{"compound": "cubic titanium mononitride", "space_group": "Fm-3m, cubic", "system": "dissolved Pt, chemical-potential range limited by precipitation of the pure elements or by vacancies forming spontaneously, without other compounds as competing phases", "method": "PBEsol on r2SCAN geometries", "remark": "not checked against measurements", "Ti-rich equilibrium activation enthalpy of interstitial diffusion, with its most stable site as the zero of energy [eV]": 7.39, "N-rich equilibrium activation enthalpy of interstitial diffusion, with its most stable site as the zero of energy [eV]": 7.75}
{"compound": "ZrN", "space_group": "Fm-3m", "system": "dissolved Mn, rich limits set by the pure elements or spontaneous vacancies, ignoring other compounds", "method": "r2SCAN", "remark": "not checked against measurements", "Zr-rich equilibrium activation enthalpy of interstitial diffusion, with its most stable site as the zero of energy [eV]": 5.39, "N-rich equilibrium activation enthalpy of interstitial diffusion, with its most stable site as the zero of energy [eV]": 7.60}
{"compound": "Ta", "space_group": "P42/mnm", "system": "dissolved Co", "method": "RPBE on r2SCAN geometries", "remark": "the same calculation in r2SCAN missed its lab check", "activation energy for interstitial diffusion at equilibrium, referenced to the most stable site [eV]": 2.62}
{"compound": "orthorhombic titanium disilicide", "space_group": "Fddd, orthorhombic", "system": "dissolved Rh, chemical-potential range limited by precipitation of the pure elements or by vacancies forming spontaneously, without other compounds as competing phases", "method": "RPBE on r2SCAN geometries", "remark": "not checked against measurements", "Ti-rich equilibrium activation enthalpy of interstitial diffusion, with its most stable site as the zero of energy [eV]": 2.44, "Si-rich equilibrium activation enthalpy of interstitial diffusion, with its most stable site as the zero of energy [eV]": 3.48}
{"compound": "Ti", "space_group": "P63/mmc", "system": "dissolved Cu", "method": "r2SCAN", "remark": "this method missed its lab check", "activation energy for interstitial diffusion at equilibrium, referenced to the most stable site [eV]": 2.02}
{"compound": "cubic tantalum monocarbide", "space_group": "Fm-3m, cubic", "system": "dissolved Co, chemical-potential range limited by precipitation of the pure elements or by vacancies forming spontaneously, without other compounds as competing phases", "method": "PBEsol on r2SCAN geometries", "remark": "not checked against measurements", "Ta-rich equilibrium activation enthalpy of interstitial diffusion, with its most stable site as the zero of energy [eV]": 4.68, "C-rich equilibrium activation enthalpy of interstitial diffusion, with its most stable site as the zero of energy [eV]": 4.74}
{"compound": "cubic titanium monocarbide", "space_group": "Fm-3m, cubic", "system": "dissolved Co, chemical-potential range limited by precipitation of the pure elements or by vacancies forming spontaneously, without other compounds as competing phases", "method": "RPBE on r2SCAN geometries", "remark": "not checked against measurements", "Ti-rich equilibrium activation enthalpy of interstitial diffusion, with its most stable site as the zero of energy [eV]": 3.50, "C-rich equilibrium activation enthalpy of interstitial diffusion, with its most stable site as the zero of energy [eV]": 4.00}
{"compound": "NiSi", "space_group": "Pnma", "system": "dissolved Ti, rich limits set by the pure elements or spontaneous vacancies, ignoring other compounds", "method": "RPBE on r2SCAN geometries", "remark": "not checked against measurements", "Ni-rich equilibrium activation enthalpy of interstitial diffusion, with its most stable site as the zero of energy [eV]": 4.15, "Si-rich equilibrium activation enthalpy of interstitial diffusion, with its most stable site as the zero of energy [eV]": 3.52}
{"compound": "CoSi2", "space_group": "Fm-3m", "system": "dissolved Ag, rich limits set by the pure elements or spontaneous vacancies, ignoring other compounds", "method": "PBEsol on r2SCAN geometries", "remark": "not checked against measurements; this route is in doubt", "Co-rich equilibrium activation enthalpy of interstitial diffusion, with its most stable site as the zero of energy [eV]": 3.17, "Si-rich equilibrium activation enthalpy of interstitial diffusion, with its most stable site as the zero of energy [eV]": 3.85}
{"compound": "tetragonal tungsten silicide", "space_group": "I4/mmm, tetragonal", "system": "dissolved Al, chemical-potential range limited by precipitation of the pure elements or by vacancies forming spontaneously, without other compounds as competing phases", "method": "PBEsol on r2SCAN geometries", "remark": "not checked against measurements; may not be converged with the cell's size; this route is in doubt", "W-rich equilibrium activation enthalpy of interstitial diffusion, with its most stable site as the zero of energy [eV]": 7.40, "Si-rich equilibrium activation enthalpy of interstitial diffusion, with its most stable site as the zero of energy [eV]": 6.73}
{"compound": "orthorhombic molybdenum hemicarbide", "space_group": "Pbcn, orthorhombic", "system": "dissolved W, chemical-potential range limited by precipitation of the pure elements or by vacancies forming spontaneously, without other compounds as competing phases", "method": "optB86b-vdW on r2SCAN geometries", "remark": "not checked against measurements; this route is in doubt", "Mo-rich equilibrium activation enthalpy of interstitial diffusion, with its most stable site as the zero of energy [eV]": 6.75, "C-rich equilibrium activation enthalpy of interstitial diffusion, with its most stable site as the zero of energy [eV]": 7.03}
{"compound": "trigonal niobium subnitride", "space_group": "P-31m, trigonal", "system": "dissolved Ag, chemical-potential range limited by precipitation of the pure elements or by vacancies forming spontaneously, without other compounds as competing phases", "method": "PBEsol on r2SCAN geometries", "remark": "not checked against measurements", "Nb-rich equilibrium activation enthalpy of interstitial diffusion, with its most stable site as the zero of energy [eV]": 4.66, "N-rich equilibrium activation enthalpy of interstitial diffusion, with its most stable site as the zero of energy [eV]": 6.27}
{"compound": "hexagonal tantalum mononitride", "space_group": "P-6m2, hexagonal", "system": "dissolved Si, chemical-potential range limited by precipitation of the pure elements or by vacancies forming spontaneously, without other compounds as competing phases", "method": "RPBE on r2SCAN geometries", "remark": "not checked against measurements", "Ta-rich equilibrium activation enthalpy of interstitial diffusion, with its most stable site as the zero of energy [eV]": 7.66, "N-rich equilibrium activation enthalpy of interstitial diffusion, with its most stable site as the zero of energy [eV]": 9.06}
{"compound": "tetragonal dititanium nitride", "space_group": "P42/mnm, tetragonal", "system": "dissolved Co, chemical-potential range limited by precipitation of the pure elements or by vacancies forming spontaneously, without other compounds as competing phases", "method": "PBEsol on r2SCAN geometries", "remark": "not checked against measurements", "Ti-rich equilibrium activation enthalpy of interstitial diffusion, with its most stable site as the zero of energy [eV]": 1.29, "N-rich equilibrium activation enthalpy of interstitial diffusion, with its most stable site as the zero of energy [eV]": 2.92}
{"compound": "orthorhombic molybdenum mononitride", "space_group": "Pnma, orthorhombic", "system": "dissolved W, chemical-potential range limited by precipitation of the pure elements or by vacancies forming spontaneously, without other compounds as competing phases", "method": "optB86b-vdW on r2SCAN geometries", "remark": "not checked against measurements; the perfect host can distort, which makes this less sure; this route is in doubt", "Mo-rich equilibrium activation enthalpy of interstitial diffusion, with its most stable site as the zero of energy [eV]": 10.70, "N-rich equilibrium activation enthalpy of interstitial diffusion, with its most stable site as the zero of energy [eV]": 11.78}
{"compound": "tetragonal N3 Ta4", "space_group": "I4/mmm, tetragonal", "system": "dissolved Cu, ordered alloy, rich limits from the elemental phases or the onset of spontaneous vacancy formation, competing phases neglected", "method": "PBEsol on r2SCAN geometries", "remark": "not checked against measurements; this route is in doubt", "Ta-rich equilibrium activation enthalpy of interstitial diffusion, with its most stable site as the zero of energy [eV]": 5.85, "N-rich equilibrium activation enthalpy of interstitial diffusion, with its most stable site as the zero of energy [eV]": 6.86}
{"compound": "tetragonal moly disilicide", "space_group": "I4/mmm, tetragonal", "system": "dissolved Ta, chemical-potential range limited by precipitation of the pure elements or by vacancies forming spontaneously, without other compounds as competing phases", "method": "RPBE on r2SCAN geometries", "remark": "not checked against measurements; may not be converged with the cell's size; this route is in doubt", "Mo-rich equilibrium activation enthalpy of interstitial diffusion, with its most stable site as the zero of energy [eV]": 8.21, "Si-rich equilibrium activation enthalpy of interstitial diffusion, with its most stable site as the zero of energy [eV]": 9.59}
{"compound": "cubic hafnium mononitride", "space_group": "Fm-3m, cubic", "system": "dissolved W, chemical-potential range limited by precipitation of the pure elements or by vacancies forming spontaneously, without other compounds as competing phases", "method": "RPBE on r2SCAN geometries", "remark": "not checked against measurements", "Hf-rich equilibrium activation enthalpy of interstitial diffusion, with its most stable site as the zero of energy [eV]": 9.55, "N-rich equilibrium activation enthalpy of interstitial diffusion, with its most stable site as the zero of energy [eV]": 10.32}
{"compound": "tetragonal dimolybdenum nitride", "space_group": "I41/amd, tetragonal", "system": "dissolved Mn, chemical-potential range limited by precipitation of the pure elements or by vacancies forming spontaneously, without other compounds as competing phases", "method": "r2SCAN", "remark": "not checked against measurements; the host's order may not be its lowest; the perfect host can distort, which makes this less sure; a lower, rearranged form of the interstitial may be missing; this route is in doubt", "Mo-rich equilibrium activation enthalpy of interstitial diffusion, with its most stable site as the zero of energy [eV]": 5.68, "N-rich equilibrium activation enthalpy of interstitial diffusion, with its most stable site as the zero of energy [eV]": 5.70}
{"compound": "cubic tungsten mononitride", "space_group": "Pm-3m, cubic", "system": "dissolved Cu, chemical-potential range limited by precipitation of the pure elements or by vacancies forming spontaneously, without other compounds as competing phases", "method": "optB86b-vdW on r2SCAN geometries", "remark": "not checked against measurements; this route is in doubt", "W-rich equilibrium activation enthalpy of interstitial diffusion, with its most stable site as the zero of energy [eV]": 3.97, "N-rich equilibrium activation enthalpy of interstitial diffusion, with its most stable site as the zero of energy [eV]": 4.34}
{"compound": "trigonal tantalum heminitride", "space_group": "P-31m, trigonal", "system": "dissolved Co, chemical-potential range limited by precipitation of the pure elements or by vacancies forming spontaneously, without other compounds as competing phases", "method": "PBEsol on r2SCAN geometries", "remark": "not checked against measurements", "Ta-rich equilibrium activation enthalpy of interstitial diffusion, with its most stable site as the zero of energy [eV]": 2.97, "N-rich equilibrium activation enthalpy of interstitial diffusion, with its most stable site as the zero of energy [eV]": 4.55}
{"compound": "HfC", "space_group": "Fm-3m", "system": "dissolved Cu, rich limits set by the pure elements or spontaneous vacancies, ignoring other compounds", "method": "RPBE on r2SCAN geometries", "remark": "not checked against measurements", "Hf-rich equilibrium activation enthalpy of interstitial diffusion, with its most stable site as the zero of energy [eV]": 4.70, "C-rich equilibrium activation enthalpy of interstitial diffusion, with its most stable site as the zero of energy [eV]": 3.58}
{"compound": "hexagonal hafnium metal", "space_group": "P63/mmc, hexagonal", "system": "dissolved Cu", "method": "optB86b-vdW on r2SCAN geometries", "remark": "the same calculation in r2SCAN missed its lab check; this route is in doubt", "activation energy for interstitial diffusion at equilibrium, referenced to the most stable site [eV]": 2.11}
{"compound": "hexagonal titanium diboride", "space_group": "P6/mmm, hexagonal", "system": "dissolved Ni, chemical-potential range limited by precipitation of the pure elements or by vacancies forming spontaneously, without other compounds as competing phases", "method": "r2SCAN", "remark": "not checked against measurements; may not be converged with the cell's size; this route is in doubt", "Ti-rich equilibrium activation enthalpy of interstitial diffusion, with its most stable site as the zero of energy [eV]": 6.11, "B-rich equilibrium activation enthalpy of interstitial diffusion, with its most stable site as the zero of energy [eV]": 6.01}